First-principles data

Within CCSD(T)//PBE0-D3(BJ), the gas-phase reaction SbHMe2 → SbMe2 + H is found to have an enthalpy of bond dissociation at 298 K of 278.8 kJ mol⁻¹.

Within DFT-LDA, antipolar orthorhombic (Pbca) ZrO₂ doped with 6.25 cat.% Sb, charge-compensated by oxygen vacancies on 1.56% of the O sites (no applied stress, one SQS realization with cell contents Zr₃₀Sb₂O₆₃) (remark: not checked against measurements) is found to have a pseudocubic short-axis length of 4.996 angstrom, an intermediate axis length of the pseudocubic unit cell of 5.054 angstrom and a longest edge of the pseudocubic cell of 5.229 angstrom.

Within PBEsol ΔSCF on HSE06 geometries, a C atom (bonded to 4 Si at 1.87 to 1.90 Å; 2.2 Å into the 4H-SiC from the interface) in a stack of 4H-SiC(112̄0) surface covered with nitrided SiO₂ (remark: atoms' shifts narrowly missed their lab check; one small model of the interface) is found to have a core-level shift (CLS) of C 1s from its mean binding energy at interior sites of the 4H-SiC of 0.15 eV, a C 1s core-level shift in the initial-state approximation with respect to the average line inside the 4H-SiC of 0.02 eV and an electronic relaxation contribution to the C 1s BE shift from the average over interior carbon atoms of the 4H-SiC of 0.13 eV.

O in an interstitial site at the commensurate IrAl(110)/TaN(0001) interface, TaN in the WC-type structure with Ta termination (one solute atom per 1.14 nm², with TaN strained -0.4% and -4.2% to fit a 9:16 surface-cell match at 5.9° rotation) was studied in r²SCAN (remark: this method missed its lab check; an idealized interface, with no sites tried inside the TaN; the host has moments that may be an artifact; the conductor would break within itself first), where its Rice-Wang ΔW_sep per solute, solute retained on the cleaved IrAl surface (< 0 embrittling) equals -0.25 eV and its W_sep(segregated) − W_sep(clean) per unit area, solute on the IrAl fracture surface equals -0.04 J/m^2.

Within PBEsol (partly with r2SCAN force constants) + T-matrix and Boltzmann transport, F incorporated on the C sublattice in 4H-SiC (4H polytype, off-center F on the hexagonal C site, charge state +1, free-carrier scattering neglected, defect concentration 1×10²⁰ cm⁻³, directionally averaged) (remark: the same calculation in r2SCAN missed its lab check on dopants that give free carriers; the defect's scattering is probably a little low; from a small supercell, whose images affect the defect strongly; rough, as an atom is too loosely held to be harmonic) is found to have a relative reduction in κ_ph (300 K) of 68 % and an excess thermal resistivity at room temperature of 5.0 m K/kW.

tetragonal (P42/nmc) ZrO2 with Sc on 6.25% of the cation sites and compensating vacancies on 1.56% of the O sites (clamped to the polar phase's (001) plane at -3% biaxial strain, in its own lowest orientation, one quasi-random Zr30Sc2O63 cell) was studied in HSE06 on r2SCAN+rVV10 geometries (remark: not checked against measurements), where its top of the occupied states relative to that of the polar orthorhombic Pca2_1 film, anion-aligned equals -0.11 eV and its lowest unoccupied level relative to that of the polar Pca21 film, aligned at the anions equals 0.48 eV.

Within rev-vdW-DF2, CH2N adsorbed on Al/Co-terminated CoAl(110) (remark: this method missed its lab check) is found to have a formation energy taking CH₄(g), NH₃(g) and H₂(g) as reference states of 0.53 eV.

interstitial Ge in amorphous InGaZnO₄ (Fermi energy at midgap) was studied in DD-PBE0 on r2SCAN geometries (remark: not checked against measurements; a learned potential made the glass; the cell was lower at charge +3, which isn't counted), where its thermodynamically stable charge state equals 4 e.

Within optB88-vdW//rev-vdW-DF2, N₂H₄* on PhEt-covered Mo(110) (1.7 PhEt nm⁻²) (1.75 nm² cell, PhEt: ethylbenzene) (remark: the same calculation in rev-vdW-DF2 missed its lab check on clean surfaces; the search may have missed a lower arrangement of the layer; the clean surface's cell may differ in width) is found to have a weakening of adsorption relative to the clean surface (positive if weaker) of 0.42 eV.

Within rev-vdW-DF2//r2SCAN+rVV10, HfCl4 adsorbed on a full inhibitor layer of CF3COOH (bound by CF3COOH + OH* → C2O2F3* + H2O; 3.4 per nm²) on a-SiO₂ with an OH site density of 4.1 sites/nm² (1.45 nm² surface unit cell) (remark: not checked against measurements; one patch of a glass that a learned potential made; the slab has a lower form) is found to have a molecular ΔE_ads (negative for binding) of -0.53 eV.

baddeleyite-type HfO₂ (3-fold O lattice site) was studied in HSE, where its nearest-neighbour oxygen–oxygen separation equals 2.52 angstrom, its O–O stretching force constant for the nearest O neighbor equals 5.0 eV/Å², its 2nd shortest O–O distance from this O site equals 2.55 angstrom and its k_stretch(O–O) for the 2nd nearest O equals 5.0 eV/Å².

the gas-phase dissociation Mg(OAc) → Mg + OAc was studied in PBE0-D3(BJ)//ωB97X-D3(BJ) (remark: not checked against measurements), where its dissociation energy at 0 K equals 3.52 eV.

Within CCSD(T)//ωB97X-D3(BJ), F atom loss from gaseous TeHF to form TeH (remark: not checked against measurements) is found to have a dissociation energy at 0 K of 3.41 eV.

Within r2SCAN+rVV10, wurtzite AlN with O on 6.25% of the anion sites and compensating vacancies on 2.08% of the cation sites ((0001) film at +2% biaxial strain, Al47N45O3 cell) (remark: not checked against measurements) is found to have a longitudinal acoustic velocity along c (open circuit) of 10.48 km/s.

Within LAK on r2SCAN geometries, an O atom (bonded to 1 In, 1 Ga and 1 Zn at 1.86 to 2.09 Å) in amorphous InGaZnO₄ with a low mass density of 5.24 g cm⁻³ (defect-free, melt-quenched sample 5) (remark: such values missed their lab check; a learned potential made the glass) is found to have an oxygen-17 quadrupolar coupling C_Q of 5.43 MHz.

Ti(HN(CH3)2)(N(CH3)2)2(NH2)Cp adsorbed on N/Ti-terminated TiN(100) was studied in r2SCAN+rVV10//rev-vdW-DF2 (remark: the same calculation in rev-vdW-DF2 missed its lab check), where its E_f (vs. Ti(s), CH₄(g), NH₃(g), H₂(g)) equals 8.31 eV.